Simulation summary

Q: What does r2SCAN give for tetragonal SrLa2Au2 [#127]?
A: The spectral width of the hyperbolic regime is 0.00 eV and the mean imaginary part of the interband dielectric function from 800 to 2500 nm is 39.

Q: What does r2SCAN give for CuSc6Se5 [C2/m]?
A: The spectral width of the hyperbolic regime is 0.00 eV and the mean imaginary part of the interband dielectric function from 800 to 2500 nm is 23.

Task: estimate the r2SCAN result for trigonal Y4Ag3Au2 [#164].
Answer: spectral width of the hyperbolic regime 0.00 eV and mean imaginary part of the interband dielectric function from 800 to 2500 nm 42

Q: What does r2SCAN give for rhombohedral YIr3 [#166]?
A: The spectral width of the hyperbolic regime is 0.00 eV and the mean imaginary part of the interband dielectric function from 800 to 2500 nm is 60.

Q: What does r2SCAN give for hexagonal Sr2LaGe6 [#191]?
A: The spectral width of the hyperbolic regime is 0.00 eV and the mean imaginary part of the interband dielectric function from 800 to 2500 nm is 37.

Q: What does r2SCAN give for rhombohedral LiLa2Al3 [#166]?
A: The spectral width of the hyperbolic regime is 0.00 eV and the mean imaginary part of the interband dielectric function from 800 to 2500 nm is 39.

Task: estimate the r2SCAN result for tetragonal Sr2Ag4Zn3Al [#115].
Answer: spectral width of the hyperbolic regime 0.00 eV and mean imaginary part of the interband dielectric function from 800 to 2500 nm 46

Q: What does r2SCAN give for CaCu5-type YCu5 [#191]?
A: The spectral width of the hyperbolic regime is 0.00 eV and the mean imaginary part of the interband dielectric function from 800 to 2500 nm is 38.